Q: What does r²SCAN+rVV10//rev-vdW-DF2 give for the reaction Ru(CH2CHCH2)2(cod)* + O* → Ru(CH2CHCH2)(CH2CHCH)(cod)* + OH* on Ru(0001) (cod: 1,5-cyclooctadiene) (remark: this method puts whole depositions too far uphill)?
A: The reaction energy relative to isolated adsorbed species, without coadsorbate interactions is -2.11 eV.

Q: What does HISS give for the Ta_Si defect in beta-Si3N4 (P6_3/m, #176) (net spin moment: 0 μB for charge -1, 1 μB for charge -2) (remark: the spin is unsure; such values missed their lab check)?
A: The reorganization energy in charge state -1, from the optimized geometry of charge state -2 is 0.82 eV, the Huang-Rhys parameter for charge state -1, from the relaxed geometry of charge state -2 is 17, the effective vibrational energy ħΩ of the charge -1 state along the -1/-2 configuration coordinate is 40 meV, the reorganization energy in charge state -2, from the optimized geometry of charge state -1 is 0.80 eV, the Huang-Rhys parameter for charge state -2, from the relaxed geometry of charge state -1 is 16 and the effective vibrational energy ħΩ of the charge -2 state along the -1/-2 configuration coordinate is 41 meV.

Task: estimate the B3LYP-D4/C-PCM with 12 explicit outer waters result for aqueous [Au(C2O4)(H2O)2]⁺ (square planar, singlet, ligand bound by 2 carboxyl O; ligand, in any protonation state: oxalate).
Answer: mean Au–O_carboxyl distance 1.994 Å, mean bond length ⟨Au–Ow⟩ 2.008 Å, number of hydrogen bonds donated to outer-sphere water molecules 4 and total number of HBs accepted from the outer solvating waters 2

Q: What does r²SCAN give for oxygen interstitial close to the amorphous Al2O3/amorphous InGaZn4O7 interface (7.0 Å into the amorphous InGaZn4O7 from interface 2, bonded to 1 In + 3 Zn at charge +2, bonded to 1 Ga + 2 In + 1 Zn at charge -2) (remark: one site in one model; the defect moves or rebonds away from this site; not converged with the cell's size; the same calculation in HSE06 missed its lab check)?
A: The defect effective U parameter centered on charge state -1 is -0.49 eV.